Calculated properties

[r2SCAN+rVV10] Rb3SeS2 (space group P-62m): magnetic moment = 0.00 μB/atom
[r²SCAN] Eu2Co4GeP3 (space group P4mm) (remark: the magnetic order is undecided): magnetic moment = 0.31 μB/atom
[r²SCAN] Ba2Mn3Sb2O2 (space group I4/mmm): density = 6.00 g/cc, decomposition energy (negative if stable) = 8 meV atom⁻¹, energy of cohesion = 4.21 eV per atom, total DOS at the Fermi energy = 0.16 per eV per atom
[r2SCAN+rVV10] Cs2CeF6 (space group C2/c, No. 15): density = 5.08 g/cc, energy of cohesion = 4.93 eV per atom
[r²SCAN] C15b ZrCu5: ΔEf = -0.14 eV per atom
[r²SCAN] TaNiB (space group Pmmn, No. 59): magnetic moment = 0.00 μB/atom
[r2SCAN+rVV10] MgAg4 (space group P21/m, No. 11): ΔEf = -0.10 eV per atom
[r²SCAN] ScW2Ge (space group C2/m, No. 12): magnetic moment = 0.00 μB/atom